First-principles data

## La2MgIn (#47)
r2SCAN meta-GGA results
In 5p electron count per atom (filled states): 2.2
mean energy of the filled indium 5p states measured from the Fermi level: -1.35 eV

## Cu12Zn3Ge (P4/mmm)
r2SCAN meta-GGA results
Ge-site Vzz: 0.90 ×10²¹ V/m²
electric field gradient asymmetry η at the germanium nucleus: 0.00
magnitude of the Ge quadrupole coupling constant: 4.27 MHz
highest pure quadrupole resonance frequency of germanium: 0.712 MHz

## GdURu2 (P4/mmm)
r2SCAN meta-GGA results
imaginary part of the interband dielectric function at 0.5 eV: 97
imaginary part of the interband dielectric function at 0.75 eV: 62
imaginary part of the interband dielectric function at 1 eV: 45
imaginary part of the interband dielectric function at 1.25 eV: 31
imaginary part of the interband dielectric function at 1.5 eV: 28
imaginary part of the interband dielectric function at 2 eV: 25

## Li5TiP3 (#15)
HSE06 hybrid DFT results
computed VBM–CBM gap: 1.3 eV

## Ca2IrIn3 (P63/mmc)
r2SCAN meta-GGA results
orbital-resolved DOS at EF for Ca 3d (eV⁻¹ per Ca atom): 0.30
orbital-resolved DOS at EF for Ir 5d (eV⁻¹ per Ir atom): 0.58
orbital-resolved DOS at EF for In 5s (eV⁻¹ per In atom): 0.034
orbital-resolved DOS at EF for In 5p (eV⁻¹ per In atom): 0.42

## LiPd6Si4 (#187)
r2SCAN meta-GGA results
Pd 4d electron count per atom (filled states): 9.3
mean energy of the filled palladium 4d states measured from the Fermi level: -4.23 eV
Si 3p electron count per atom (filled states): 2.8
mean energy of the filled silicon 3p states measured from the Fermi level: -4.29 eV

## MgCoGa (I4mm)
r2SCAN meta-GGA results
heat of formation: -0.1 eV atom⁻¹

## Li3PmBi2 (#164)
r2SCAN meta-GGA results
volume: 23 Å^3/atom